ωB97X-D3(BJ) run on ligand-exchange pathway from WH₃Cl₂ + BH₃ to WH₄Cl + BH₂Cl in the gas phase finished: d(W–H) of the new bond in the first product = 1.70 Å, Mayer bond order of the new W-H bond in the first product = 0.98, net atomic charge of W in the first product by Hirshfeld partitioning = 0.42 e
ωB97X-D3(BJ) run on ligand-exchange pathway from WH(O)₂Cl + AlH₃ to WH₂(O)₂ + AlH₂Cl in the gas phase finished: d(W–H) of the new bond in the first product = 1.73 Å, Mayer bond order of the new W-H bond in the first product = 0.97, net atomic charge of W in the first product by Hirshfeld partitioning = 0.78 e, r(Al–Cl) for the bond formed in the second product = 2.10 Å, second-product Mayer bond order for the newly created Al–Cl bond = 1.18, Hirshfeld charge at the Al center of the second product = 0.52 e
ωB97X-D3(BJ) run on ligand-exchange pathway from WH₂(CH₃)₄ + SiH₄ to WH₃(CH₃)₃ + SiH₃CH₃ in the gas phase finished: d(W–H) of the new bond in the first product = 1.67 Å, Mayer bond order of the new W-H bond in the first product = 0.93, net atomic charge of W in the first product by Hirshfeld partitioning = 0.49 e, r(Si–C) for the bond formed in the second product = 1.87 Å, second-product Mayer bond order for the newly created Si–C bond = 1.10, Hirshfeld charge at the Si center of the second product = 0.31 e
ωB97X-D3(BJ) run on the reactant complex of the gas-phase protolysis WHCp2F + HF → WCp2F2 + H2, singlet finished: tungsten–hydrogen distance for the bond that the reaction cleaves = 1.69 Å, Mayer bond index of the W-H bond that the reaction cleaves = 0.88, hydrogen–fluorine distance for the bond that the reaction cleaves = 0.97 Å, Mayer bond index of the H-F bond that the reaction cleaves = 0.84, d(W–F) for the bond formed by the reaction = 3.62 Å, Mayer bond index of the W-F bond that the reaction creates = 0.08